First-principles data

Compound  Space group  Case  Functional  Remark  Result  lab value
In2S2Se  I41md  -  PET-OMat-S (machine-learned potential)  without LO-TO splitting  top optical phonon 322 cm-1  -
V₃HfS₅Te₃  P3m1, #156  -  r²SCAN+D3(BJ)  -  energy of formation -0.89 eV/atom  -
SnZr₂SSe₅  Cm, #8  under biaxial strain of -0.8% in the (001) plane  HSE06+D3(BJ)  -  calculated smallest direct gap 1.043 eV  -
Al₃Ba₇O₂  Cmmm, #65  -  SevenNet-l3i5 (machine-learned potential)  -  energy of formation -0.89 eV/atom  -
C₅₆H₆₂Sn₂  P1̄, #2  -  r²SCAN+D3(BJ)  -  calculated smallest direct gap 1.393 eV  -
AlIn₂BN₄  Pm, #6  -  r2SCAN  -  calculated smallest direct gap 1.335 eV  -
Zr₃Se₂  I4/mmm, #139  external pressure of 3 GPa  r²SCAN+D3(BJ)-ATM  -  volume 20.7 Å³/atom  -
MnFe3Co2  Pm  -  PBEsol  -  lattice constant a 2.432 Å; lattice constant b 3.947 Å; lattice constant c 6.845 Å; density 8.599 g/cm³; mean distance to the nearest neighbour 2.414 Å; β of the conventional cell 90.03 °  -
potassium oxide  P4₂/mnm, #136  -  LDA  doubtful: it includes the strain energy of another functional's geometry  energy of formation -1.35 eV/atom  K2O (Fm-3m): formation enthalpy = -361.5 kJ/mol (298 K)
NiPt₃Co₂Fe₆  Amm2, #38  under biaxial strain of +1.5% in the (100) plane  PBEsol  -  volume 12.3 Å³/atom  -
GaInB₄As₆  Cm, #8  -  HSE06  -  calculated smallest direct gap 1.116 eV  -
C₈H₅ClN₄  P1̄, #2  external pressure of 4.5 GPa  r²SCAN+D3(BJ)-ATM  -  hole mass (harmonic mean over directions) 1.179 m_e  -